Crystal & Symmetry & Functional & Real part of the dielectric function at 633 nm & ε″(633 nm) \\
\hline
Mg$_{4}$Pt$_{15}$Al & P4/mmm & DFT-r2SCAN & -3.4 & 27 \\
ZrAs (zirconium monoarsenide) & R3m & DFT-r2SCAN & 2.6 & 16 \\
La$_{2}$CoGa & Cmcm & DFT-r2SCAN & -3.4 & 19 \\
CaRuSi & P4/nmm & DFT-r2SCAN & 4.8 & 11 \\